DFT results

a 6-atom Rh cluster on α-cristobalite SiO2(101) with 2.4 OSiMe3 and 2.4 OH per nm², unreacted with the surface / HSE06+D3(BJ)//r²SCAN+rVV10 (remark: the same calculation in r2SCAN+rVV10 missed its lab check; may include a change of the surface itself; an atom lies within the surface; rests on an intact structure that is metastable against reacting with the surface; the flat form isn't level) / energy of the heaped or upright form less the flat-lying form -2.20 eV
non-crystalline In-Ga oxide of metal composition In:Ga = 1:1, O atom (bonded to 2 In and 1 Ga at 1.80 to 2.18 Å), defect-free, quenched sample 6 / HSE06 on r²SCAN geometries (remark: such values missed their lab check; a learned potential made the glass) / quadrupole coupling C_Q of ¹⁷O 5.67 MHz
aqueous-phase scission of the germanium–oxygen bond in Ge(OH)3-OGe(OH)3 (a molecular model for GeO2) by HF, 1 further explicit water, etchant at 1 mol/L, an alternative to the lowest path found, associative path / LC-ωPBE-D3(BJ)/SMD//B3LYP-D4 (remark: this method missed its lab check) / Gibbs energy barrier at 25 °C (largest rise from the reactants or any minimum reached first) 45.7 kJ/mol
HfO2 (monoclinic, (001) orientation) on SiO2 (amorphous), O atom (bonded to 4 Hf at 2.08 to 2.27 Å; 2.6 Å from the defect's centre; 2.5 Å into the monoclinic HfO2 from the interface) at an O vacancy (charge +2; 3.4 Å into the monoclinic HfO2 from the interface) in a stack / PBEsol ΔSCF on HSE06 geometries (remark: atoms' shifts narrowly missed their lab check; one small model of the interface; atoms move off their sites; the defect has rebonded away from its first site) / core-level O 1s binding-energy shift (relative to the same atom without the defect) 0.49 eV / initial-state part of the O 1s shift (relative to the same atom without the defect) 0.50 eV / final-state (screening) part of the O 1s shift (relative to the same atom without the defect) -0.01 eV
corundum (Al2O3), Al-site Zr complexed with Al-site Si, in its lowest form at each charge / DD-r²SCAN (remark: not checked against measurements) / lowest principal value of the elastic dipole (positive if it expands the crystal) (charge -2, Fermi level at the valence band top) 16.8 eV / middle principal value of the elastic dipole (positive if it expands the crystal) (charge -2, Fermi level at the valence band top) 60.9 eV / highest principal value of the elastic dipole (positive if it expands the crystal) (charge -2, Fermi level at the valence band top) 60.9 eV
W/o-HfO2/W stack in short circuit ((001)-oriented Pca2_1 film, (110)-oriented metal), 8 cation planes thick, bcc W strained to fit the film, abrupt single-domain model, polarization counted from cubic fluorite, with 1/2 O removed and 1/2 N added for each outermost cation at its top interface, polarized toward the top interface, planes counted from the interface that the polarization points away from / r²SCAN+rVV10 (remark: not checked against measurements) / density of states at the Fermi level in cation plane 7 0.015 per eV per cation / density of states at the Fermi level in cation plane 8 0.16 per eV per cation
non-crystalline In-Ga oxide of metal composition In:Ga = 3:1, O atom (bonded to 4 In; 3.56 Å from the defect) at an O vacancy holding one H (charge +1; as H on metal; the missing O was bonded to 3 In and 1 Ga; nearest metals In at 2.0 Å, In at 2.4 Å, Ga at 2.5 Å, In at 2.6 Å and In at 2.8 Å) / LAK on r²SCAN geometries (remark: such values missed their lab check; a learned potential made the glass; includes a lasting rearrangement of the glass; the sign means little, as η is near 1) / quadrupole coupling C_Q of ¹⁷O -1.90 MHz
restructured C54 TiSi2(001) with 15.3 F nm⁻² adsorbed on the initially bare surface, reaction F(g) → F(surface), 1.57 nm² cell / r²SCAN+rVV10 (remark: not checked against measurements; a rebuilt layer, which a real surface needn't reach) / mean reaction energy (from zero up to this coverage) -5.28 eV
reaction Ir(C2H4)2(Cp)* → Ir(C2H4)(Cp)* + C2H4* on Ir(211) precovered with 5.5 H per nm², 1.82 nm² cell / harmonic transition-state theory on rev-vdW-DF2 (remark: this method missed its lab check on clean surfaces' barriers; may be too fast, as any rise to the separated fragments isn't counted) / log10 of the reaction probability per collision from the gas (300 °C, if the layer doesn't block it) 0.0
amorphous In-Ga-Zn oxide (In:Ga:Zn = 2:3:1), In atom (bonded to 5 O; 2.76 Å from the defect) at an O vacancy with one H 2.5 Å away (charge -1; as H on metal; the missing O was bonded to 2 In, 1 Ga and 1 Zn; the metals nearest to the vacant site are In at 1.6 Å, Ga at 1.7 Å, Zn at 2.3 Å, In at 2.6 Å and In at 3.5 Å) / HSE06 on r²SCAN geometries (remark: such values missed their lab check, which had only other elements; a learned potential made the glass; metals trap two of the electrons, and in HSE06 such forms are almost never as stable as charge +1) / quadrupole coupling C_Q of ¹¹⁵In 283 MHz
gas-phase silylation Mo(CH2CHCH2)Cp(CO)2 + SiH2Cl2 → Mo(SiHCl2)Cp(CO)2 + CH3CHCH2 / PBE0-D3(BJ)//ωB97X-D3(BJ) (remark: not checked against measurements; an atom bridges the metal and another atom in the product) / reaction enthalpy at 298 K 0.0 kJ/mol
CH4* dissociation into CH3* + H* on ScSi(010) (Sc/Si termination, c < a < b setting) / rev-vdW-DF2 / C-H distance in the transition state (breaking bond) 1.70 Å / magnitude of the transition state's imaginary frequency (rigid slab) 1026 cm-1 / net Bader charge on the adsorbate in the transition state -0.67 e / zero-point correction to the forward barrier -0.21 eV
CH3O* dissociation to HCHO* + H* on the (110) face of Al-terminated D0₂₃ (ZrAl3-type) ZrAl3 / RPBE//rev-vdW-DF2 / activation barrier from the adsorbed reactant 2.10 eV
CH4* → CH3* + H* on Si-terminated CoSi2(111) with 5.4 CH3 nm⁻² preadsorbed, 1.12 nm² cell / rev-vdW-DF2 (remark: this method missed its lab check on clean surfaces' barriers; the surface itself rearranges; the layer rearranges into a lower form than its reference) / reverse activation barrier from the separately adsorbed products 1.89 eV
cubic Zn7MgSe8 [F-43m], Na interstitial, an ordered alloy / hybrid DFT (HSE06) / distance from the Na atom to its nearest neighbour, Zn (charge +1) 2.69 Å
(V_O + H) near the interface of β-Ga2O3(-201) with overlying amorphous Al2O3, 3.1 Å into the amorphous Al2O3 from interface 1 / DFT (r2SCAN) (remark: one site in one model; shallow levels aren't counted; the passivant doesn't stay bonded at the defect; includes a wider rearrangement of the stack; its depth differs with its charge) / stable charge with the Fermi level at the VBM of β-Ga2O3 3 e / stable charge with the Fermi level at the CBM of β-Ga2O3 1 e
cubic Si [Fd-3m], Si-site N at the (111) ESF, charge 0, with its carrier, as in a heavily doped crystal / r²SCAN (VASP) (remark: not checked against measurements) / segregation energy (on the site nearest the fault plane, negative if bound) -0.048 eV / segregation energy (on the lowest site near the fault, negative if bound) -0.061 eV
4H-SiC [P63mc], vanadium (V, which isn't a vacancy) on Si's site next to interstitial H, 4H polytype, charge 0, spin 1, on the quasi-cubic site of Si, about Cs symmetry, nucleus: Si with 4 C at 1.84 to 1.93 Å, 2.73 Å from the atom with the most spin, mean of 2 alike / hybrid DFT (HSE06) / net spin on the atom (in its Voronoi cell) 0.015 electrons / net s spin on the atom (in its PAW sphere) 0.004 electrons / net p spin on the atom (in its PAW sphere) 0.002 electrons / net d spin on the atom (in its PAW sphere) 0.004 electrons
amorphous In-Ga oxide (In:Ga = 1:5), Ga atom (bonded to 5 O; 2.48 Å from the defect) at interstitial H (charge +1; as a hydroxyl; nearest metals Ga at 2.5 Å, Ga at 2.6 Å, In at 2.8 Å, Ga at 2.8 Å and Ga at 2.8 Å) / HSE06 on r²SCAN geometries (remark: such values missed their lab check; a learned potential made the glass; includes a lasting rearrangement of the glass) / quadrupole coupling C_Q of ⁷¹Ga -15.4 MHz
amorphous La2Si2O7 with one added Ni atom, charge +2, Fermi level at mid-gap, mean over cells' lowest sites / HSE06 on r²SCAN geometries (remark: not checked against measurements; a learned potential made the glass; the glass settled further in some cells) / solution energy (against a free Ni atom) -3.04 eV
tetragonal Al3Ru2 [I4/mmm], bound P–vacancy pair, with the vacancy on the Al site,, the lowest of the inequivalent Al sites, P next to 5 Ru and 5 Al / RPBE on rescaled r²SCAN geometries (remark: not checked against measurements) / binding energy of interstitial P to the vacancy (positive if they attract, without zero-point energy) 5.30 eV / binding energy of interstitial P to the vacancy (positive if they attract, with zero-point energy from r2SCAN) 5.33 eV
amorphous In-Ga oxide (In:Ga = 1:2), O atom (bonded to 3 Ga; 3.46 Å from the defect) at an O vacancy (charge 0; the missing O was bonded to 3 Ga; nearest metals Ga at 1.6 Å, Ga at 1.7 Å, Ga at 2.3 Å, Ga at 2.9 Å and Ga at 3.1 Å) / DFT (r2SCAN) (remark: not checked against measurements; a learned potential made the glass; with the core hole its sign may differ) / initial-state O 1s binding-energy shift (relative to its element's mean in the defect-free film) -0.03 eV / initial-state O 1s binding-energy shift (relative to the same atom without the defect) -0.07 eV
β-Si3N4(0001) with 6.0 NH2 and 6.0 NH per nm², band of the C-O stretch of CO bonded to Ru (the lower in wavenumber of 2 such; one mode per cell) at the reacting site after the step Ru(chd)(CO)3 → Ru(chd)(CO)2* + CO (chd = 1,3-cyclohexadiene), 1.5 nm² cell / r²SCAN+rVV10 (remark: the product may have lower forms) / mean length of the stretching bonds 1.163 Å / Cartesian force constant between the bond's two atoms (along the bond) 91.7 eV/Å²
a-InGaZnO (In:Ga:Zn = 3:2:1), O atom (of a hydroxyl; neighbours Ga at 1.90 Å (which has 4 O), In at 2.21 Å (6 O); H at 0.976 Å; 0.98 Å from the defect) at interstitial H (charge +1; as a hydroxyl; nearest metals Ga at 2.4 Å, Ga at 2.7 Å, In at 2.8 Å, Ga at 3.1 Å and Ga at 3.4 Å), 1 eV broadening, energy scale calibrated to ZnO's measured peak / r²SCAN with a full core hole (remark: such values missed their lab check; a learned potential made the glass) / onset of the O K-edge absorption (where the cross-section reaches 0.25 Mb) 533.95 eV / centroid of the O K-edge absorption (over 528 to 548 eV) 539.31 eV / peak energy of the O K-edge absorption (1st of 2 peaks) 536.4 eV / peak energy of the O K-edge absorption (2nd of 2 peaks) 538.5 eV
a shorted capacitor of polar (Pca21) Hf0.5Zr0.5O2 (001) between Si-ended CoSi2(001) electrodes, 8 cation planes thick, ordered alloy, fluorite-type CoSi2 strained to fit the film, abrupt single-domain model, polarization counted from cubic fluorite, with 1/2 O added and 1/2 H added for each outermost cation at its top interface, polarized away from the top interface / r²SCAN+rVV10 (remark: not checked against measurements; the electrode is strained by up to 5.1%; an electrode reconstructed) / shift of the top interface's electron barrier from the stoichiometric interface's 0.88 eV
diamond (C), monovacancy complexed with Mg on a lattice site, in its lowest form at each charge / hybrid DFT (HSE06) (remark: the spin is unsure) / relaxation volume (charge 0) 6.1 Å³ / slope of the formation energy with tensile biaxial strain in the (001) plane (charge 0) -315 meV/% / slope of the formation energy with tensile strain under uniaxial stress along [110] (charge 0, minimum over orientations) -190 meV/% / slope of the formation energy with tensile strain under uniaxial stress along [110] (charge 0, maximum over orientations) -122 meV/%
adsorbed Al(N(CH3)2)F2 on the Al-terminated (100) facet of NiAl / RPBE//rev-vdW-DF2 (remark: the same calculation in rev-vdW-DF2 missed its lab check) / adsorption energy (negative if bound) -2.02 eV / formation energy (against Al(s), CH4(g), NH3(g), HF(g) and H2(g)) -2.42 eV
GaN(0001) surface with spectator H adatoms away from the reaction site, reaction H2O(g) + C2H5* → OH* + C2H6(g) (exchange with a surface group; the molecule's H atom bonds to the surface group's C atom, and the rest of the molecule stays on the surface) at a surface Ga atom, H on three top atoms in four, a neighbouring Ga bears H, 1.05 nm² cell / ωB97M-V//r²SCAN+rVV10 (remark: not checked against measurements) / adsorption energy before reaction (negative if bound) -1.39 eV / reaction energy (from the separated reactants to the separated products) -0.44 eV / reaction energy (from the separated reactants to the adsorbed products, before desorption) -0.97 eV / desorption energy of the gaseous product 0.54 eV
H transfer to the surface (SiHCl3* → SiCl3* + H*) on the Si-terminated NbSi2(10-12) slab with a preadsorbed Br layer of 6.5 atoms nm⁻², 1.53 nm² cell / rev-vdW-DF2 (remark: the barrier may be too high, as the path starts above the reactants' lowest state; the surface itself rearranges; the layer rearranges into a higher form than its reference, and a lower one may exist) / Si-H distance in the transition state (breaking bond) 1.64 Å / magnitude of the transition state's imaginary frequency (rigid slab) 116 cm-1 / net Bader charge on the adsorbate in the transition state -0.23 e / zero-point correction to the forward barrier -0.06 eV
cubic TaN [Fm-3m], substrate-free layer, 0.66 nm thick, parallel to the (100) plane, 3 atomic layers, 300 K, current along [001] / RPBE on rescaled r²SCAN geometries (remark: not checked against measurements) / ballistic conductance per width 14.3 G₀/nm / ballistic conductance per cross-sectional area 1.66 ×10¹⁵ S/m² / ratio to the bulk's ballistic conductance per area 1.14 / ratio to the bulk's conductivity (at the same constant relaxation time) 0.781
clean InP(110) surface with an adsorbed Zn_3 cluster, lowest form found, unreacted with the surface / rev-vdW-DF2 (remark: the same calculation in r2SCAN+rVV10 missed its lab check; may include a change of the surface itself; the intact adatom is only metastable) / binding energy per atom against isolated adatoms (positive if bound) 0.04 eV
a-In2O3, In atom (bonded to 6 O; 3.68 Å from the defect) at an O vacancy (charge +2; the missing O was bonded to 3 In; nearest metals In at 2.2 Å, In at 2.4 Å, In at 2.6 Å, In at 3.0 Å and In at 3.4 Å) / HSE06 on r²SCAN geometries (remark: such values missed their lab check, which had only other elements; a learned potential made the glass) / quadrupole coupling C_Q of ¹¹⁵In -398 MHz